O4 Ti1 Zr1 [P$\bar{4}$m2, no. 115]
functional: WC
remark: doubtful
electron effective mass: 1.03 electron masses

Ag1 Cu1 Ir1 Pt1 [P3m1, no. 156]
functional: MACE-MPA-0 (machine-learned potential)
lowest optical phonon at the zone centre (negative if imaginary): 51.54 cm⁻¹